Simulation summary

Crystal  Symmetry  System  Functional  Result
RbCl (rubidium chloride)  R3m  Br on the Cl site (BrCl) (site 2 of 2), 1 of 14 replaced  HSE06  lattice parameter a 4.615 Å; length of lattice vector c 24.27 Å; average distance from the dopant site to its 6 nearest neighbors 3.404 Å; relative change in volume per atom 1.091 %
NbMnCoGa  -  (110) film, ~10 Å thick  PBEsol  lattice parameter a 4.153 Å; unit-cell parameter b 5.873 Å; mean nearest-neighbour (NN) spacing 2.482 Å; height difference Δz between the highest and lowest atoms 8.537 Å
TiNb5C3  R3  -  r²SCAN  lattice parameter a 5.399 Å; length of lattice vector c 14.89 Å
MgSc6HfN8  C2/m  -  r²SCAN  lattice parameter a 10.06 Å; unit-cell parameter b 4.475 Å; length of lattice vector c 9.011 Å
Zr8N3O2  C2/m  Hf on the Zr site (HfZr) (next to 2 N and 2 O), 1 of 16 replaced  r²SCAN  lattice parameter a 10.47 Å; unit-cell parameter b 6.526 Å; length of lattice vector c 5.626 Å; average distance from the dopant site to its 4 nearest neighbors 2.265 Å; relative change in volume per atom -0.286 %
Mo4Cr3  I4/mmm  Fe substituting for Cr (8-fold site), 1 in 15  r²SCAN  lattice parameter a 3.033 Å; length of lattice vector c 21.18 Å; average distance from the dopant site to its 8 nearest neighbors 2.624 Å; relative change in volume per atom 0.090 %
Pd14ZnAs  Amm2  Ag on the Pd site (AgPd) (site 1 of 7), 1 of 28 replaced  r²SCAN  lattice parameter a 8.931 Å; unit-cell parameter b 5.786 Å; length of lattice vector c 9.275 Å; average distance from the dopant site to its 12 nearest neighbors 2.828 Å; relative change in volume per atom 0.453 %
V2AlN  P63/mmc  -  r²SCAN  lattice parameter a 2.844 Å; length of lattice vector c 13.13 Å; ρ_calc 5.156 g/cm³; mean nearest-neighbour (NN) spacing 2.171 Å; minimum interatomic distance 1.992 Å
Pd  Fm-3m  Li substituting for Pd, 1 in 27  r²SCAN  lattice parameter a 3.898 Å; average distance from the dopant site to its 12 nearest neighbors 2.727 Å; relative change in volume per atom -0.661 %
CuAlSSe  Cc  Sn substituting for Al, 1 in 10  r²SCAN  lattice parameter a 7.728 Å; unit-cell parameter b 7.731 Å; length of lattice vector c 6.672 Å; average distance from the dopant site to its 4 nearest neighbors 2.643 Å; relative change in volume per atom 2.079 %
AgGaClBr3  P1  -  HSE06  lattice parameter a 6.227 Å; unit-cell parameter b 6.344 Å; length of lattice vector c 6.929 Å; ρ_calc 3.555 g/cm³; mean nearest-neighbour (NN) spacing 2.351 Å; mean nearest-neighbour (NN) distance of gallium for a coordination number of 4 2.307 Å
Mg3ZnO4  C2/c  In on the Mg site (InMg) (site 2 of 2), 1 of 12 replaced  r²SCAN  lattice parameter a 10.48 Å; unit-cell parameter b 6.058 Å; length of lattice vector c 5.253 Å; average distance from the dopant site to its 6 nearest neighbors 2.223 Å; relative change in volume per atom 4.483 %
In3AlP2As2  P3m1  -  r²SCAN  lattice parameter a 4.156 Å; length of lattice vector c 13.72 Å
rock-salt gallium(III) nitride  Fm-3m  Ir on the Ga site (IrGa), 1 of 27 replaced  HSE06  lattice parameter a 4.214 Å; average distance from the dopant site to its 6 nearest neighbors 2.124 Å; relative change in volume per atom 0.365 %
KICl2 (potassium dichloroiodate(I))  C2/c  -  PBEsol  lattice parameter a 14.24 Å; unit-cell parameter b 4.856 Å; length of lattice vector c 9.002 Å
RbMgBO3  P213  -  r²SCAN  lattice parameter a 6.930 Å